compound & symmetry & system & lab value & functional & remark & heat of formation [eV atom⁻¹] \\
\hline
CeTe3 & Cmcm, No. 63 & atomically thin sheet, 1 monolayer & - & PBE+D3(BJ) & - & -0.9 \\
N5Nb3V2 & Amm2, No. 38 & - & - & PET-OMAD-S (machine-learned potential) & - & -1.3 \\
Ga8S3Se5 & Cm, No. 8 & - & - & PET-OMAD-S (machine-learned potential) & doubtful: it includes the strain energy of another functional's geometry & -0.6 \\
FeSi-type RuSi & P213, No. 198 & - & RuSi (phase not stated): formation enthalpy = -84.5 kJ/mol, or -0.438 eV/atom (298 K) & PET-MAD-S 1.6 (machine-learned potential) & - & -0.7 \\
Ba2Cl6Sr & P-62m, No. 189 & - & - & DFT (PBEsol) & - & -2.6 \\
Hf2VC3 & Immm & - & - & DFT (PBEsol) & - & -0.7 \\
NbV2B3 & I4/mmm & - & - & DFT (PBEsol) & doubtful: it includes the strain energy of another functional's geometry & -0.4 \\
BeBrCl & Ima2 & - & - & PET-OMAD-S+D3(BJ) (machine-learned potential) & - & -1.4 \\